the gas-phase dissociative electron attachment e⁻ + TiCl4(SMe2) → TiCl4⁻ + Me2S was studied in ωB97M-V//ωB97X-D3(BJ) (remark: not checked against measurements; far from the other functionals), where its thermochemical threshold energy at 0 K equals -2.61 eV.
Within ωB97M-V//ωB97X-D3(BJ), the gas-phase dissociative electron attachment e⁻ + Ni(dmap)2 → Ni(dmap)⁻ + dmap (dmap: 1-dimethylamino-2-propoxo) (remark: not checked against measurements; the double hybrid and the other functionals disagree; a ground state's spin is unsure) is found to have a thermochemical threshold energy at 0 K of 4.25 eV.
the gas-phase DEA reaction POBr2 + e⁻ → POBr + Br⁻ was studied in ωB97M-V//ωB97X-D3(BJ) (remark: not checked against measurements), where its thermochemical threshold energy at 0 K equals -2.29 eV.
Within B2GP-PLYP-D3(BJ)//ωB97X-D3(BJ), the gas-phase dissociative ionization e⁻ + AlMe2(iBu) → AlMe(iBu)⁺ + CH3 + 2 e⁻ (remark: not checked against measurements) is found to have a thermochemical threshold energy at 0 K of 9.24 eV.
Within r2SCAN-D4//ωB97X-D3(BJ), the gas-phase dissociative ionization e⁻ + SnH2Et2 → SnH2Et + C2H5⁺ + 2 e⁻ (remark: not checked against measurements) is found to have a thermochemical threshold energy at 0 K of 10.72 eV.
Within PBE0-D3(BJ)//ωB97X-D3(BJ), the polar dissociation of an isolated AlOCl2 molecule to AlOCl⁺ and Cl⁻ by electron impact (remark: not checked against measurements) is found to have a thermochemical threshold energy at 0 K of 9.66 eV.
the capture of a free electron by vapor-phase Ru(C2H4)(CO)4 with dissociation to Ru(CO)4⁻ + C2H4 was studied in r2SCAN-D4//ωB97X-D3(BJ) (remark: not checked against measurements), where its thermochemical threshold energy at 0 K equals -0.87 eV.
the gas-phase dissociative electron attachment e⁻ + C2HF3 → CHF=CF⁻ + F (parent molecule: trifluoroethylene) was studied in CCSD(T)//ωB97X-D3(BJ) (remark: not checked against measurements), where its thermochemical threshold energy at 0 K equals 3.41 eV.
the polar dissociation of an isolated ZrI2 molecule to ZrI⁺ and I⁻ by electron impact was studied in B2GP-PLYP-D3(BJ)//ωB97X-D3(BJ) (remark: not checked against measurements), where its thermochemical threshold energy at 0 K equals 7.48 eV.
Within r2SCAN-D4//ωB97X-D3(BJ), the gas-phase dissociative electron attachment e⁻ + SbMe2(NHMe) → SbMe(NHMe) + CH3⁻ (remark: not checked against measurements) is found to have a thermochemical threshold energy at 0 K of 2.33 eV.
Within CCSD(T)//ωB97X-D3(BJ), the gas-phase dissociative electron attachment e⁻ + AlPhCl → AlPh⁻ + Cl (remark: not checked against measurements) is found to have a thermochemical threshold energy at 0 K of 3.27 eV.
Within ωB97M-V//ωB97X-D3(BJ), the gas-phase dissociative ionization e⁻ + Ge(CH2SiMe3)Cl3 → Ge(CH2SiMe3)Cl2⁺ + Cl + 2 e⁻ (remark: not checked against measurements) is found to have a thermochemical threshold energy at 0 K of 11.13 eV.
the gas-phase dissociative electron attachment e⁻ + YMeCl2 → YMeCl + Cl⁻ was studied in CCSD(T)//ωB97X-D3(BJ) (remark: not checked against measurements), where its thermochemical threshold energy at 0 K equals 1.84 eV.
the gas-phase dissociative electron attachment e⁻ + InMe2(PH3) → InMe(PH3)⁻ + CH3 was studied in PBE0-D3(BJ)//ωB97X-D3(BJ) (remark: not checked against measurements), where its thermochemical threshold energy at 0 K equals 1.06 eV.
the gas-phase dissociative ionization e⁻ + Mo(NtBu)(NMe2) → Mo(NtBu) + NMe2⁺ + 2 e⁻ was studied in r2SCAN-D4//ωB97X-D3(BJ) (remark: not checked against measurements; a ground state's spin is unsure; the ion is taken intact, though it has a lower isomer), where its thermochemical threshold energy at 0 K equals 12.42 eV.
the gas-phase ion-pair formation e⁻ + Mo(O)MeCl → MoMeCl⁺ + O⁻ + e⁻ was studied in r2SCAN-D4//ωB97X-D3(BJ) (remark: not checked against measurements), where its thermochemical threshold energy at 0 K equals 13.32 eV.
the gas-phase DEA reaction (COF)2 + e⁻ → CFCFO + O⁻ (parent molecule: oxalyl fluoride) was studied in CCSD(T)//ωB97X-D3(BJ) (remark: not checked against measurements; a ground state's spin is unsure), where its thermochemical threshold energy at 0 K equals 6.25 eV.
the gas-phase dissociative ionization e⁻ + SnCl(OMe) → SnCl⁺ + OCH3 + 2 e⁻ was studied in CCSD(T)//ωB97X-D3(BJ) (remark: not checked against measurements), where its thermochemical threshold energy at 0 K equals 10.69 eV.
the gas-phase dissociative electron attachment e⁻ + InH3(NHMe2) → InH2(NHMe2)⁻ (as loosely held pieces) + H was studied in PBE0-D3(BJ)//ωB97X-D3(BJ) (remark: not checked against measurements), where its thermochemical threshold energy at 0 K equals 2.14 eV.
the gas-phase ion-pair formation e⁻ + S(O)H2 → H2S⁺ + O⁻ + e⁻ was studied in ωB97M-V//ωB97X-D3(BJ) (remark: not checked against measurements), where its thermochemical threshold energy at 0 K equals 11.65 eV.
dissociative electron capture by gaseous HNO3 to give NO3⁻ and atomic hydrogen (parent molecule: nitric acid) was studied in ωB97M-V//ωB97X-D3(BJ) (remark: not checked against measurements), where its thermochemical threshold energy at 0 K equals 0.39 eV.
Within CCSD(T)//ωB97X-D3(BJ), the gas-phase dissociative electron attachment e⁻ + Al(nBu)Cl2 → AlCl2⁻ + nBu (remark: not checked against measurements) is found to have a thermochemical threshold energy at 0 K of 1.09 eV.
Within PBE0-D3(BJ)//ωB97X-D3(BJ), the gas-phase EI fragmentation POBr + e⁻ → [PBr]⁺ + O + 2e⁻ (remark: not checked against measurements) is found to have a thermochemical threshold energy at 0 K of 15.25 eV.
the gas-phase ion-pair formation e⁻ + AlMe(OMe) → AlMe⁺ + OCH3⁻ + e⁻ was studied in CCSD(T)//ωB97X-D3(BJ) (remark: not checked against measurements), where its thermochemical threshold energy at 0 K equals 9.69 eV.